Simulation summary

1. LaV0.625Y0.375O3 (Pnma), random alloy: r²SCAN+U mean abs. μ_spin in V spheres 1.50 μB
2. GdV0.5Fe0.5O3 (Pnma), chemically disordered alloy: r²SCAN+U mean abs. μ_spin in Gd spheres 6.85 μB, mean abs. μ_spin in Fe spheres 3.93 μB, mean abs. μ_spin in V spheres 1.44 μB
3. Cu2Hg0.75Mn0.25SiSe4 (Pmn21), chemically disordered alloy: DFT-r2SCAN mean abs. μ_spin in Mn spheres 4.29 μB
4. Al0.938Mo0.062P (F-43m), chemically disordered alloy: DFT-r2SCAN mean abs. μ_spin in Mo spheres 1.11 μB
5. Cu2Cd0.25Mn0.75SiS4 (Pmn21), chemically disordered alloy: DFT-r2SCAN mean abs. μ_spin in Mn spheres 4.18 μB
6. Sr2V0.75Fe0.25O4 (I4/mmm), chemically disordered alloy: r²SCAN+U (remark: One of its two starts of the spins gave no result, and may have been far lower, so its energies are only upper limits) mean abs. μ_spin in V spheres 0.51 μB, mean abs. μ_spin in Fe spheres 3.88 μB
7. Co0.75Zn0.25Pt (P4/mmm), chemically disordered alloy: DFT-r2SCAN mean abs. μ_spin in Co spheres 2.21 μB, mean abs. μ_spin in Pt spheres 0.29 μB
8. YTi0.375V0.625O3 (Pnma), chemically disordered alloy: r²SCAN+U mean abs. μ_spin in Ti spheres 0.13 μB, mean abs. μ_spin in V spheres 1.84 μB
9. Cr0.25Ti0.75B2 (P6/mmm), chemically disordered alloy: DFT-r2SCAN mean abs. μ_spin in Cr spheres 1.82 μB
10. Gd1.5La0.5CuO4 (I4/mmm), chemically disordered alloy: DFT-r2SCAN mean abs. μ_spin in Gd spheres 6.84 μB, mean abs. μ_spin in Cu spheres 0.48 μB
11. Ti2.2Mn0.8AlC (Pm-3m), random alloy: DFT-r2SCAN mean abs. μ_spin in Ti spheres 0.12 μB, mean abs. μ_spin in Mn spheres 3.04 μB
12. LaRuPt (Fd-3m), chemically disordered alloy: DFT-r2SCAN mean abs. μ_spin in Ru spheres 0.24 μB